Computed values

r²SCAN predicts that an O atom (bonded to 2 In and 1 Ga; 3.48 Å from the defect) at interstitial H (charge -1; as a hydroxyl; nearest metals Ga at 2.3 Å, Ga at 2.4 Å, In at 2.6 Å, In at 2.8 Å and Ga at 3.0 Å) in amorphous In-Ga oxide (In:Ga = 2:1) (remark: such values missed their lab check; a learned potential made the glass; it may ionize in a larger cell; metals trap two of the electrons, and in HSE06 such forms are almost never as stable as charge +1; includes a lasting rearrangement of the glass) has an oxygen-17 quadrupolar coupling C_Q of 5.84 MHz and a quadrupole asymmetry parameter η of 0.86.
HSE gives a chromium interstitial (Crᵢ) in zincblende zinc monosulfide (space group #216) (remark: a lower state may be missing; less sure for a partly filled d or f shell; the host's gap may be too narrow; this method missed its lab check) a (2+/+) level relative to the valence band maximum of 1.04 eV and a (2+/+) level's depth below the conduction band minimum of 2.34 eV.
LAK on r2SCAN geometries predicts that an O atom (bonded to 1 In, 1 Ga and 1 Zn at 1.80 to 2.12 Å) in a-InGaZnO₄ model prepared by cooling at 3 K/ps (defect-free, quenched sample 6) (remark: such values missed their lab check; a learned potential made the glass) has an oxygen-17 quadrupolar coupling C_Q of 4.37 MHz.
HSE06 on r2SCAN geometries gives an O atom (bonded to 1 In and 2 Ga; 2.07 Å from the defect) at an O vacancy (charge +2; the missing O was bonded to 1 In and 3 Ga; nearest metals In at 2.0 Å, Ga at 2.3 Å, Ga at 2.3 Å, Ga at 2.6 Å and Ga at 3.4 Å) in amorphous oxide with a metal composition of In:Ga:Zn = 1:2:1 (remark: such values missed their lab check; a learned potential made the glass; includes a lasting rearrangement of the glass) an oxygen-17 quadrupolar coupling C_Q of 5.81 MHz.
RPBE//rev-vdW-DF2 predicts that the reaction Ru(C2H5)Cp(CO)2* → Ru(C2H5)(CO)2* + (Cp)* on Ru(0001) precovered with 7.5 CO per nm² (1.59 nm² cell) (remark: DFT didn't follow the whole path; the reactant is unbound in this method, so this means little) has an activation barrier relative to the adsorbed reactant of 2.38 eV.
DD-PBE0 on HSE06 geometries gives a cobalt dopant on a lanthanum site (Co_{La}) in hexagonal lanthanum sesquioxide (space group #164) (charge +2, spin 3, about Cs symmetry, nucleus: La with 7 O at 2.32 to 2.77 Å, 3.39 Å from the atom with the most spin) (remark: a lower, rearranged state exists) a Voronoi atomic spin population ρ of -0.001 electrons.
ωB97X-D3(BJ) gives gaseous Ta(CH3)2I3 a magnitude of the dipole moment of 0.74 D.
HSE gives B on Si's site next to F on C's site in 4H-SiC (space group P63mc) (4H polytype, charge +1, spin 1/2, on the hexagonal site of Si and the quasi-cubic site of C, about C1 symmetry, nucleus: C with 4 Si at 1.88 to 1.89 Å, 4.59 Å from the atom with the most spin) (remark: this charge is never the stable one) an A_iso(¹³C) of 18.0 MHz, a dipolar ¹³C hyperfine coupling constant T (A∥ = a_iso + 2T) of 1.30 MHz, a Voronoi atomic spin population ρ of 0.014 electrons, a Ns↑ − Ns↓ in the atom's PAW sphere of 0.003 electrons and a site-projected net spin of p character (PAW sphere) of 0.007 electrons.
r2SCAN with semicore states predicts that a Zn atom (bonded to 4 O at 1.94 to 2.06 Å) in amorphous oxide of In and Zn in the atomic ratio 5:1 (defect-free, quenched sample 6) (remark: such values missed their lab check; a learned potential made the glass) has a QCC C_Q for Zn-67 of 11.9 MHz.
rev-vdW-DF2 predicts that Ru(Me-amd) adsorbed on Al/Ru-terminated RuAl(110) (Me-amd: N,N'-dimethylacetamidinate) has a shortest adsorbate-surface Ru-Ru bond length of 2.35 angstrom, a d(Ru_ads–Al_surf), shortest of 2.73 angstrom, a Ru-N bond length of the adsorbed species of 2.07 angstrom, a largest C-N bond length inside the adsorbate of 1.45 angstrom, a Ru-C bond length of the adsorbed species of 2.44 angstrom and a d_C–C of the adsorbed species of 1.50 angstrom.
DD-PBE0 gives interstitial O in amorphous In-Ga-Zn oxide (In:Ga:Zn = 1:1:4) (mean over sites) (remark: a learned potential made the glass; not checked against measurements; it may sooner change its charge at some sites; a lower hop is often missed) a lowest single-hop barrier (charge -2, the spare oxide ion moves on) of 0.70 eV.
r2SCAN+rVV10 gives a 4-atom Ag cluster on Mo(110), with half a layer of O in threefold hollows (2×1) (lowest flat-lying form) a smallest Ag-Ag separation within the cluster of 2.57 angstrom, a nearest-neighbor distance to a surface O atom of 2.29 angstrom, a cluster net charge from Bader analysis of 0.34 e, a net Hirshfeld spin moment of the cluster of 0.0 μB and an adhesion energy from a single-point free-cluster reference at the supported geometry (positive if bound) of 5.06 eV.
rev-vdW-DF2 gives the band of the Mo-O stretch of O bonded to Mo (one mode per cell) at the reacting site after the step MoO2Cl* → MoO2* + Cl* (earlier: MoO2Cl2 dissociates at its bond to Cl) on clean Ir(111) (1.0 nm² cell) (remark: such values missed their lab check in r2SCAN+rVV10; the product may have lower forms) a ν̃_harm of 948 cm^-1.
r2SCAN+rVV10 predicts that the reaction SiH2Cl* → SiHCl* + H* (decomposition of an adsorbed fragment; the group's H moves to a surface Si atom that is two bonds from its site) at the two atoms of one dimer (Si-SiH2Cl and Si-Cl) on otherwise clean Si(001)-2×1 with an in-plane strain of +1.5% (2.44 nm² cell) (remark: this method missed its lab check on barriers; a bare dimer is flat rather than buckled in some state; a spin crossing wasn't calculated; on this stretched face a flat dimer may be lower; the reference surface relaxed to a lower form) has an activation energy of 0.90 eV.
r2SCAN+rVV10 gives Sn(NMe2)4 adsorbed on aminated monoclinic HfO2(001), with 3.8 bridging NH2 and 3.8 bridging OH per nm² (coverage 0.95 per nm², reacted: SnC8H25N4 (with H from the surface, on Hf and N)) (remark: not checked against measurements; the surface is metastable, as it has a lower form; other products may be lower) a reactive adsorption energy relative to the gas-phase molecule (negative = exothermic) of -1.55 eV.
LAK on r2SCAN geometries gives an O atom (bonded to 2 In and 1 Ga; 3.34 Å from the defect) at interstitial H (charge +1; as a hydroxyl; nearest metals In at 2.7 Å, In at 2.7 Å, In at 2.8 Å, Ga at 3.0 Å and Ga at 3.4 Å) in amorphous In-Ga oxide (In:Ga = 1:1) (remark: such values missed their lab check; a learned potential made the glass; the sign means little, as η is near 1) an oxygen-17 quadrupolar coupling C_Q of 4.15 MHz.
r²SCAN predicts that S substituting for Ge at the 30° Shockley partial in germanium (space group #227) (Burgers vector 1/6⟨112⟩, line along ⟨110⟩, glide plane (111), core structure: glide set, with its core atoms paired along the line, one defect per 16.1 Å of line) has a nearest-neighbor distance of S at the dislocation core, charge state 0 of 2.32 angstrom, a Löwdin charge on S at the dislocation core in charge state 0 of -0.17 e, a separation between the most favourable binding site and the centre of the dislocation core in charge state 0 of 1.0 angstrom and an excess Voronoi volume of its most stable site in the clean dislocation core, for charge state 0 of 1.7 %.
harmonic transition-state theory on RPBE//rev-vdW-DF2 gives CH₃OH* dissociation to CH₃* + OH* on Rh(111) with 1.3 acac/nm² preadsorbed (1.57 nm² cell, acac: acetylacetonate) a log10(k1/s⁻¹), forward step, T = 200 °C of -8.2, a log10(k1/s⁻¹), forward step, T = 300 °C of -4.4, a log10(k1/s⁻¹), forward step, T = 400 °C of -1.8, a 300 °C reverse rate constant per site at unit coverages, log10(k/s⁻¹) of -3.2 and a log10 of the unblocked reaction probability per gas-surface encounter at 300 °C (no blocking by the layer) of -21.1.
HISS predicts that an interstitial H atom near the interface of Al₀.₅Ga₀.₅N strained in-plane to GaN(0001) (5.1 Å into the GaN from interface 2, the N face, (000-1), of GaN against Al0.5Ga0.5N, bonded to 1 N at charge +1, bonded to 3 Ga at charge -1) (remark: one site in one model; one charge is only metastable; its depth differs with its charge; the same calculation in HSE06 missed its lab check) has a thermodynamic charge transition level ε(+1/0) referenced to the GaN valence band maximum of 4.40 eV.
PBEsol ΔSCF on r2SCAN+rVV10 geometries gives a C atom (bonded to O and 2 C, and to Pt of the surface; C-O 1.36 Å, C-C 1.49 to 1.53 Å, C-surface Pt 2.11 Å) of intact adsorbed hexafluoroacetylacetone (enol) on clean Pt(111) (coverage 0.94 per nm²) (remark: not checked against measurements) a core-level C 1s binding-energy shift (relative to C bonded to O and 2 C in gaseous Hhfac, 1.23, 1.43 and 1.54 Å from its heavy neighbours, after adding the adsorbate-free surface's work function) of -2.88 eV.
HSE predicts that the magnesium-carbon pair (Mg_{Ga}–C_{O}) in β-gallium sesquioxide (space group #12) (charge +2, spin 1/2, on the O site with 3 Ga at a mean 1.91 Å and the Ga site with 6 O at a mean 2.00 Å, about C1 symmetry, nucleus: Ga with 3 O at 1.81 to 1.86 Å and 1 C at 2.01 Å, 2.01 Å from the atom with the most spin) has a CQ(⁶⁹Ga) of -37.1 MHz, a η of 0.75, a Voronoi atomic spin population ρ of 0.017 electrons, a Ns↑ − Ns↓ in the atom's PAW sphere of 0.003 electrons, a site-projected net spin of p character (PAW sphere) of 0.007 electrons and an atomic d spin population ρd (PAW sphere) of 0.012 electrons.
DD-PBE0 on HSE06 geometries predicts that the vacancy-boron pair (V_{Al}–B_{Al}) in aluminium nitride (charge -1, spin 1, about C1 symmetry, nucleus: Al with 4 N at 1.87 to 1.93 Å, 3.02 Å from the atom with the most spin) has an e²qQ/h of ²⁷Al of 5.37 MHz and a Voronoi atomic spin population ρ of 0.001 electrons.
r²SCAN predicts that an In atom (neighbours O at 2.10, 2.12, 2.15 and 2.21 Å; H at 1.80 Å; nearest metal Zn at 3.03 Å; 1.8 Å from the defect) at an O vacancy with one H 2.4 Å away (charge 0; as H on metal; the missing O was bonded to 2 In, 1 Ga and 1 Zn; the metals nearest to the vacant site are In at 2.0 Å, In at 2.1 Å, Ga at 2.2 Å, Zn at 2.5 Å and Zn at 3.6 Å) in amorphous oxide with a metal composition of In:Ga:Zn = 1:3:2 (remark: not checked against measurements; a learned potential made the glass; this method's Ga and In couplings were 30 to 70% too small in two measured radicals; the isotropic part lacks core polarization; this form is never the stable one in HSE06) has a ¹¹⁵In Fermi contact hyperfine coupling of 88.0 MHz, a ¹¹⁵In hyperfine interaction along the principal axis of weakest coupling of 80.0 MHz, a second-strongest principal hyperfine coupling to the indium-115 nucleus of 81.0 MHz and an A_max(¹¹⁵In) (hyperfine principal value of largest magnitude) of 103 MHz.
rev-vdW-DF2 predicts that the reaction HiPr-amd* → iPr-amd* + H* on Al/Cu-terminated η2-CuAl(001) (axes b < c < a) (HiPr-amd: N,N'-diisopropylacetamidine, iPr-amd: N,N'-diisopropylacetamidinate) (remark: not checked against measurements) has a ΔrE for separately adsorbed species of -0.42 eV.
r2SCAN-D4//ωB97X-D3(BJ) gives the gas-phase dissociative ionization e⁻ + CoH(iPr-amd) → CoH⁺ + iPr-amd + 2 e⁻ (iPr-amd: N,N'-diisopropylacetamidinato) (remark: not checked against measurements) an Eth (thermochemical, 0 K) of 11.65 eV.
rev-vdW-DF2 on r2SCAN+rVV10 geometries gives the reaction Si-O + H2 → Si-H + H-O of one molecule with one Si-O bond in amorphous-phase Hf₂Si₂O₅N₂ (mean over 3 typical bonds) (remark: the same calculation in r2SCAN+rVV10 missed its lab check on reaction energies; a learned potential made the glass; the search is unsure in glasses with a metal; at some sites the attacked bond doesn't fully break) a ΔrE relative to the infinitely separated molecule and glass, negative if exoergic of 1.60 eV.
optB86b-vdW on r2SCAN geometries gives a silver interstitial (Agᵢ) in divanadium nitride (space group #162) (remark: not checked against measurements) an E_sol(Ag) vs. bulk Ag of 6.69 eV.
r²SCAN predicts that w-ZnO:Ca with Ca at 25% of cation sites ((0001) film at +2% biaxial strain, one quasi-random Zn36Ca12O48 cell) (remark: not checked against measurements) has a unit-cell dimension a of 3.446 angstrom and a c of 5.080 angstrom.
ωB97M-V/SMD//B3LYP-D4 gives the intermediate in the aqueous cleavage of the Sn-O bond of Sn(OH)3-OSn(OH)2CH3 (a cluster model of a tin-oxo resist) by HF (3 further explicit waters, etchant at 1 mol/L, a path on which the metal first binds the new group; at this point: with the bond whole and a new group other than water on the metal) a Sn-O WBO (bond to leaving group) of 0.34, a q_IAO(central Sn) of 1.99 e, a partial charge on the leaving oxygen from intrinsic atomic orbital analysis of -0.85 e and a WBI of the newly formed Sn–F bond of 0.46.
r2SCAN+rVV10 gives the band of the Si-O stretch of OH bonded to Si (mixed with the motion of the slab's own bonds; bend of OH bonded to Si; 2 modes per cell) at the reacting site before the step O-SiMe3* + MgCp2 → O-Mg(C5H5)* + Si(C5H5)Me3 (earlier: SiMe3(NMe2) binds at O-H and loses NMe2 as HNMe2) on alpha-cristobalite SiO₂ (101) surface carrying 4.9 × 10¹⁴ single silanols/cm² (1.6 nm² cell) (remark: such values missed their lab check in r2SCAN+rVV10) a ν̃_harm of the band's lowest-wavenumber component of 952 cm^-1 and a ν̃_harm of the band's highest-wavenumber component of 979 cm^-1.
r²SCAN predicts that a-Al₂O₃/a-Si₃N₄ interface with a nearby nitrogen vacancy (1.8 Å into the amorphous Si3N4 from interface 2, at a site bonded to 3 Si) (remark: one site in one model; the same calculation in HSE06 missed its lab check) has a defect level (+1/0) above EV of a-Si₃N₄ of 2.12 eV and a defect level (0/-1) above EV of a-Si₃N₄ of 2.35 eV.
r2SCAN+rVV10 predicts that a freestanding Hf₀.₅Zr₀.₅O₂ membrane with (112) faces and 8 cation layers, derived from the tetragonal P42/nmc polymorph (indexed on a 3.6 × 3.6 × 5.2 Å cell, Hf and Zr in alternate planes, with 1 NH3 taken up on each face per 37 Å² cell) (remark: not checked against measurements; it may have no barrier to the lower form; sensitive to the arrangement of H; only metastable) has a cation layer 1 effective coordination number (layers numbered from the higher-vacuum-level side) of 5.7, a cation layer 2 effective coordination number (layers numbered from the higher-vacuum-level side) of 6.1, a cation layer 3 effective coordination number (layers numbered from the higher-vacuum-level side) of 7.1, a cation layer 4 effective coordination number (layers numbered from the higher-vacuum-level side) of 6.3, a cation layer 5 effective coordination number (layers numbered from the higher-vacuum-level side) of 6.5 and a cation layer 6 effective coordination number (layers numbered from the higher-vacuum-level side) of 6.5.